Computed values

When orthorhombic NbW2MoSi8 (space group Cmmm) is calculated with PET-OMat-S (machine-learned potential), the average volume per atom is 13.9 Å³ per atom. We ran PET-OMat-S (machine-learned potential) on trigonal AlInWO6 (space group P312) (-1% (10-10) biaxial strain) and found that its average volume per atom is 10.8 Å³ per atom.